Computed values

r²SCAN run on triclinic TlLu₇Ge₄O₂₀ in P1 finished: G = 48 GPa, Young's modulus (Y) = 125 GPa
r²SCAN run on tetragonal ordered Ba₀.₅Ca₀.₅Be₂N₂ in P4/nbm, (001) face finished: IP = 1.09 eV
r2SCAN+U run on rhombohedral GaCrO₃ in R32 finished: V/N = 9.7 Å3/atom
r2SCAN+rVV10 run on monoclinic arsenic triselenide (As₂Se₃) in C2/m finished: calculated lowest direct bandgap = 0.80 eV [observed: As2Se3 (phase not stated): smallest direct gap 2.2 eV (single crystal, optical absorption and photoconduction)]